Calculated properties

Within a collision-limit estimate on CCSD(T)//PBE0-D3(BJ), the gas-phase reaction [Y(SiH3)3]2 → 2 Y(SiH3)3 (remark: not checked against measurements) is found to have an upper-bound log10 k(p→∞) at 200 °C, with k in s⁻¹ of -16.6, an upper-bound log10 k(p→∞) at 300 °C, with k in s⁻¹ of -9.8 and an upper-bound log10 k(p→∞) at 400 °C, with k in s⁻¹ of -5.0.
Al(C2H5)F2(a) → Al(C2H5)F(a) + F(a) on CoAl(110)-Al/Co was studied in harmonic transition-state theory on optB88-vdW//rev-vdW-DF2 (remark: the same calculation in rev-vdW-DF2 missed its lab check on barriers), where its log10(kf/s⁻¹) at 200 °C equals 6.5, its log10(kf/s⁻¹) at 300 °C equals 7.6, its log10(kf/s⁻¹) at 400 °C equals 8.5, its log10 kb (s⁻¹ per site, unit coverages) at 300 °C equals 12.0 and its log10 of the reaction probability per gas-surface collision at 300 °C equals 0.0.
An ordered alloy formed by replacing 1 out of every 2 Al atoms with Sc in aluminum nitride (AlN) (space group #186) (wurtzite phase, neutral AlScN2 cell with P3m1 symmetry, Sc ordered in complete (0001) layers, under uniaxial tensile stress along [0001]) was studied in DFT-r2SCAN, where its true stress at 15% tensile strain equals 27.7 GPa, its true stress at 17.5% tensile strain equals 30.2 GPa, its true stress at 20% tensile strain equals 30.7 GPa and its true stress at 22.5% tensile strain equals 29.8 GPa.
Within r²SCAN+SOC + Boltzmann transport with a constant mean free path, B1 Pt2 (space group #194) (r²SCAN geometry) (remark: not checked against measurements; the lattice has imaginary phonons at 295 K in one or more functionals) is found to have an orbital contribution to the transverse MR ratio (3-axis avg., B·λ = 100 T·nm) of 0.86 %, an orbital contribution to the transverse MR ratio (3-axis avg., B·λ = 1000 T·nm) of 29 %, an orbital magnetoresistance with field parallel to current (average of three axes, B times mean free path = 100 T nm) of 0.31 % and an orbital magnetoresistance with field parallel to current (average of three axes, B times mean free path = 1000 T nm) of 7.3 %.
O2 adsorbed on bare θ-TaN(0001), ending in Ta (coverage 1.12 per nm², reacted: split into 2 × O (on Ta), 1 O-O bond opened) was studied in r²SCAN+rVV10 (remark: the surface is metastable, as it has a lower form), where its shortest adsorbate–surface O–Ta distance equals 2.01 Å.
A substitutional B impurity at the Hf site in baddeleyite-type hafnia (charge 0, spin 1/2, about C1 symmetry, nucleus: O with 3 Hf at 2.08 to 2.19 Å and 1 O at 2.19 Å, 2.19 Å from the atom with the most spin) was studied in DFT-HSE06, where its Np↑ − Np↓ in the atom's PAW sphere equals 0.266 electrons.
Within r²SCAN-D4//ωB97X-D3(BJ), electron-impact polar dissociation of ZnO gas to O⁻ + Zn⁺ (remark: not checked against measurements; the neutral has a lower form) is found to have a thermodynamic energy threshold E_thr at 0 K of 9.40 eV.
Within transition-state theory on r²SCAN+rVV10 (no better than guessing on published processes), the initial uptake of RuO4 after the inhibitor acetylacetone (enol) (100 Pa; a full layer wherever it stays) on bare TiN(100) versus amorphous SiO2 with 4.1 OH per nm² (precursor at 10 Pa) (remark: this method missed its lab check on sticking probabilities; first steps on ideal surfaces, not a film's selectivity; one patch of a glass that a learned potential made; the limits are for a further step that takes 1 s or no time; the slab has a lower form; this approach missed its lab check on selectivity; uptake on TiN(100) is rough) is found to have a lower bound of log10 of the TiN(100)-to-SiO2 uptake-rate ratio at 150 °C of 11.3, a lower bound of log10 of the TiN(100)-to-SiO2 uptake-rate ratio at 250 °C of 10.0, a lower bound of log10 of the TiN(100)-to-SiO2 uptake-rate ratio at 350 °C of 9.0, an upper limit of lg(R_TiN(100)/R_SiO2) at T = 150 °C of 23.4, an upper limit of lg(R_TiN(100)/R_SiO2) at T = 250 °C of 22.0 and an upper limit of lg(R_TiN(100)/R_SiO2) at T = 350 °C of 21.1.
The O knock-on in magnesia (MgO) (space group #225) (24.8 eV PKA bonded to 6 Mg, 184-atom supercell, 0 K, recoil along [-0.24 -0.73 1], 37° from the direction to a bonded neighbor, impact parameter 0.7 Å relative to the O atom 2.9 Å ahead, single trajectory) was studied in r²SCAN molecular dynamics, where its distance of the primary knock-on atom (PKA) from its initial position at 2.6 fs equals 0.45 Å, its distance of the primary knock-on atom (PKA) from its initial position at 3.91 fs equals 0.66 Å, its distance of the primary knock-on atom (PKA) from its initial position at 5.92 fs equals 0.97 Å, its distance of the primary knock-on atom (PKA) from its initial position at 8.86 fs equals 1.35 Å, its distance of the primary knock-on atom (PKA) from its initial position at 12.38 fs equals 1.72 Å and its distance of the primary knock-on atom (PKA) from its initial position at 18.9 fs equals 2.30 Å.
Within CCSD(T)//ωB97X-D3(BJ), the gas-phase dissociative ionization e⁻ + BeS → Be + S⁺ + 2 e⁻ (remark: not checked against measurements) is found to have a thermodynamic energy threshold E_thr at 0 K of 13.42 eV.
Within r²SCAN+rVV10, FE KNbO3 (tetragonal, P4mm, (001) orientation) between the Ni-terminated faces of two NiAl(001) electrodes shorted together (tFE = 17 cation layers, NbO2-terminated, NiAl (CsCl type) strained to the FE lattice, sharp interfaces, single domain) (remark: not checked against measurements; carriers spilled into the film in r2SCAN+rVV10, so barriers and fields reflect a pinned band edge, not the interface) is found to have an out-of-plane zero-field polarization of the structure at the film center of 30.6 μC cm⁻².
Within HSE06 on r²SCAN+rVV10 geometries, rock salt-type GaN:Dy (8.33% of cations) (fully relaxed, single Ga44Dy4N48 SQS) (remark: not checked against measurements; 4f levels left out) is found to have a VBM relative to wurtzite, aligned at the anions of 0.38 eV and a conduction-band offset relative to the wurtzite phase, aligned at the anions of -1.00 eV.
the gas-phase abstraction AlF3 + H → AlF2 + HF was studied in ωB97X-D3(BJ), where its Δ‡S at 298 K and 1 bar (doublet PES, referenced to separated reactants) equals -84.1 J/(mol K) and its ΔE_ZPE (doublet TS minus separated reactants) equals 10.1 kJ/mol.
Within DD-PBE0 on HSE06 geometries, a complex of an O monovacancy and a substitutional C impurity at the O site in ordered Hf0.5Zr0.5O2 (space group #7) (polar orthorhombic phase, Hf and Zr in alternate (001) planes, charge +1, spin 1/2, on the O site with 2 Hf and 2 Zr at a mean 2.19 Å and the O site with 2 Hf and 2 Zr at a mean 2.19 Å, about C1 symmetry, nucleus: Zr with 6 O at 2.06 to 2.37 Å and 1 C at 2.45 Å, 2.45 Å from the atom with the most spin) (remark: this charge is never the stable one; the isotropic part is numerically unsure by about 3 MHz; the isotropic part lacks core polarization) is found to have an isotropic component of the ⁹¹Zr hyperfine tensor of -20.0 MHz.
Within RPBE ΔSCF on r²SCAN+rVV10 geometries, a C atom (bonded to 2 H, C and Ga; one of 2 alike) of intact adsorbed GaEt3 on TiSi2(001) (Strukturbericht C54, clean surface) (coverage = 0.64/nm2) (remark: not checked against measurements; the thin slab distorts; the surface is metastable, as it has a lower form; at best metastable, as a reacted form is lower) is found to have a core-level C 1s binding-energy shift (relative to C bonded to 2 H, C and Ga in gaseous GaEt3, after adding the adsorbate-free surface's work function) of -1.95 eV.
niobium monosulfide (NbS) (space group #187) (orientation-averaged, single crystal, diffuse surface scattering (p = 0)) was studied in r²SCAN + a Boltzmann size-effect model (remark: not checked against measurements; its bulk resistivity comes from a calculation that missed its lab check), where its resistivity of a 5 nm wide square wire at 295 K equals 36.6 μΩ cm, its resistivity of a 10 nm wide square wire at 295 K equals 27.8 μΩ cm, its resistivity of a 20 nm wide square wire at 295 K equals 23.6 μΩ cm and its resistivity of a 50 nm wide square wire at 295 K equals 21.2 μΩ cm.
Within ωB97M-V//ωB97X-D3(BJ), gaseous Mo(CO)(PH3) (name: carbonyl(phosphine)molybdenum) (remark: not checked against measurements; a ground state's spin is unsure; the neutral has a lower form) is found to have a vertical IP of 6.41 eV, an adiabatic ionization energy (AIE) of 5.61 eV and an AEA with rearrangement upon electron attachment of 2.24 eV.
Within transition-state theory on rev-vdW-DF2//r²SCAN+rVV10, tricarbonyl(1,3-cyclohexadiene)ruthenium adsorbed on amorphous Al2O3 with 7.2 OH per nm² (1.11 nm² cell) (remark: not checked against measurements; one patch of a glass that a learned potential made; the slab has a lower form) is found to have an Arrhenius activation energy for molecular desorption (250 °C) of 0.68 eV, a log10 of the molecular desorption rate constant in s⁻¹ at 150 °C of 10.2, a log10 of the molecular desorption rate constant in s⁻¹ at 250 °C of 11.8 and a log10 of the molecular desorption rate constant in s⁻¹ at 350 °C of 12.8.
Within B3LYP-D4/C-PCM, the second transition state in the aqueous cleavage of the Si-Si bond of Si(OSiH3)2(SiH3)-SiH3 (a cluster model of silicon under its native oxide) by F⁻ (3 further explicit waters, etchant at 1 mol/L, associative path; at this point: Si-Si breaks) is found to have a Si–Si(leaving group) distance of 3.138 Å and an imag. freq. (abs. value) of 59 cm^-1.
gaseous cyclo[CH2CH2CH2CH2CH2CH2CHCH] (N2 bath gas at 100 Pa, reactant at 10 Pa) was studied in unimolecular rate theory on PBE0-D3(BJ) (remark: the same calculation in ωB97M-V missed its lab check on main-group rates; faster routes may be missing), where its log10 of the summed rate of all one-step unimolecular decomposition pathways in s⁻¹ at 100 °C equals -23.4, its log10 of the summed rate of all one-step unimolecular decomposition pathways in s⁻¹ at 200 °C equals -15.7, its log10 of the summed rate of all one-step unimolecular decomposition pathways in s⁻¹ at 300 °C equals -10.7, its log10 of the summed rate of all one-step unimolecular decomposition pathways in s⁻¹ at 400 °C equals -7.1 and its T_dec (total one-step unimolecular decomposition rate = 0.01 s⁻¹) equals 615 °C.
A substitutional Se impurity at the O site in IGZO (InGaZnO4) (space group #10) (cation-ordered structure, O site coordinated by 1 Ga + 3 In, average distance 2.15 Å, total magnetic moment 0 μB for q = +6 and 1 μB for q = +5, metastable configuration for q = +6) was studied in DD-r²SCAN (remark: it has rearranged away from the named sites; the same atoms are lower as another defect; a lower electronic state was found; one charge is never the lowest (negative U); an unsure charge correction; one vibration describes it poorly; from an extrapolated curve; such values missed their lab check), where its Huang–Rhys factor in charge state +5, starting from the geometry of charge state +6 equals 94.
gaseous Ni(hfac)2 (hfac: hexafluoroacetylacetonato) was studied in PBE0-D3(BJ) (remark: a ground state's spin is unsure), where its shortest center-to-ligand Ni-O distance equals 1.910 Å, its maximum centre–ligand Ni–O bond distance equals 1.926 Å, its q_IAO of the central Ni equals 1.34 e and its central-atom Ni charge from Bader charge analysis equals 1.36 e.
the gas-phase ion-pair formation e⁻ + WOI2 → WOI⁺ + I⁻ + e⁻ was studied in CCSD(T)//ωB97X-D3(BJ) (remark: not checked against measurements; some of this molecule's thresholds have a large triples correction), where its thermodynamic energy threshold E_thr at 0 K equals 8.51 eV.
Within PBEsol on r²SCAN geometries, 1/2[1-11](110) slip in rhodium aluminide (RhAl) (space group #221) (remark: not checked against measurements) is found to have a γ-surface energy at the full slip vector, atoms relaxed only perpendicular to the slip plane of 1274 mJ/m².